| Formula | System | Method | Remark | Migration volume (positive if pressure raises the barrier) [Å³] | Minimum ∂E_m/∂ε_biax over orientations, (001) plane, tensile strain positive [meV/%] | Highest slope of migration energy vs. tensile biaxial strain in the (001) plane among hop orientations [meV/%] | Smallest signed change in migration barrier per unit tensile strain over all orientations, uniaxial stress along [110] [meV/%] | max. dE_m/dε over orientations (uniaxial stress ∥ [110], tensile ε > 0) [meV/%] |
|---|---|---|---|---|---|---|---|---|
| AlAs | interstitial boron diffusion, path: the lowest for long-range travel, charge +1 | r²SCAN | a rival form or path lies close; not checked against measurements | -10.3 | 36 | 59 | 14 | 29 |